First-principles data

We ran r²SCAN on In<sub>2</sub>YLa (Pmmm) and found that its nearest neighbours (In–In) is 3.26 Å, its nearest neighbours (Y–In) is 3.27 Å and its nearest neighbours (La–In) is 3.48 Å. When Ni<sub>2</sub>BiTe<sub>2</sub> (P6<sub>3</sub>/mmc) is calculated with r2SCAN+rVV10, the nearest neighbours (Ni–Te) is 2.56 Å and the nearest neighbours (Bi–Ni) is 2.69 Å. We ran r²SCAN on Pt<sub>2</sub>IrRh (P4/nmm) and found that its nearest neighbours (Rh–Ir) is 2.69 Å, its nearest neighbours (Ir–Pt) is 2.71 Å and its nearest neighbours (Pt–Pt) is 2.74 Å. When C<sub>15</sub>H<sub>11</sub>Br<sub>2</sub>MnN<sub>3</sub> (C2/c) is calculated with r2SCAN+rVV10, the nearest neighbours (C–H) is 1.08 Å, the nearest neighbours (C–N) is 1.33 Å, the nearest neighbours (Mn–N) is 2.18 Å and the nearest neighbours (Mn–Br) is 2.50 Å. When Al<sub>4</sub>PdYGe<sub>2</sub> (R-3m) is calculated with r²SCAN, the nearest neighbours (Pd–Al) is 2.51 Å, the nearest neighbours (Al–Ge) is 2.58 Å and the nearest neighbours (Y–Ge) is 2.96 Å. We ran r²SCAN on Pt<sub>2</sub>La<sub>3</sub>Si<sub>2</sub>N<sub>3</sub> (I4/mmm) and found that its nearest neighbours (Si–N) is 1.72 Å, its nearest neighbours (Pt–Si) is 2.42 Å and its nearest neighbours (La–N) is 2.45 Å. We ran r²SCAN on CoFeTi<sub>2</sub> (Fm-3m) and found that its nearest neighbours (Ti–Co) is 2.58 Å and its nearest neighbours (Ti–Fe) is 2.58 Å. We ran r²SCAN on Al<sub>3</sub>Y<sub>6</sub>S<sub>14</sub> (P3) and found that its nearest neighbours (Al–S) is 2.22 Å and its nearest neighbours (Y–S) is 2.72 Å. We ran r²SCAN on AlScB<sub>4</sub> (Cmmm) and found that its nearest neighbours (B–B) is 1.68 Å, its nearest neighbours (Al–B) is 2.23 Å and its nearest neighbours (Sc–B) is 2.53 Å. When PaU2S6 (Immm) is calculated with r²SCAN, the nearest neighbours (Pa–S) is 2.78 Å and the nearest neighbours (U–S) is 2.83 Å. We ran r²SCAN on ZnPt<sub>2</sub>Zr (Pmmn) and found that its nearest neighbours (Pt–Zn) is 2.72 Å and its nearest neighbours (Zr–Pt) is 2.74 Å. We ran r²SCAN on CaAgBiF6 (P42nm) and found that its nearest neighbours (Bi–F) is 2.24 Å, its nearest neighbours (Ca–F) is 2.26 Å and its nearest neighbours (Ag–F) is 2.36 Å. When MgYLa<sub>4</sub> (P4/mmm) is calculated with r²SCAN, the nearest neighbours (La–Mg) is 3.46 Å, the nearest neighbours (La–La) is 3.71 Å and the nearest neighbours (La–Y) is 3.73 Å. When Rh<sub>3</sub>SrSi<sub>2</sub> (Imma) is calculated with r²SCAN, the nearest neighbours (Rh–Si) is 2.40 Å and the nearest neighbours (Sr–Rh) is 3.18 Å. When V<sub>25</sub>O<sub>32</sub> (P1) is calculated with r2SCAN+U, the nearest neighbours (V–O) is 1.89 Å. We ran r²SCAN on InAuBa<sub>4</sub> (C2/c) and found that its nearest neighbours (Ba–Au) is 3.32 Å and its nearest neighbours (Ba–In) is 3.62 Å.